Computed values

Ag2CdSiSe3S (space group Cm, #8) / DFT-r2SCAN / heat of formation -0.5 eV atom⁻¹
ordered Hg0.5Zn0.5Te0.25Se0.75 (space group C2, #5) / r2SCAN+rVV10 / density 6.95 g/cc / signed distance to the hull of all other phases (positive above) 47 meV atom⁻¹ / atomisation energy per atom 2.40 eV atom⁻¹
Ag3PSe4 (space group Pmn21, #31) / DFT-r2SCAN / density 5.71 g/cc / signed distance to the hull of all other phases (positive above) 2 meV atom⁻¹ / atomisation energy per atom 2.92 eV atom⁻¹
Hf3RuRh4 (space group Pbam, #55) / DFT-PBEsol / incompressibility 217 GPa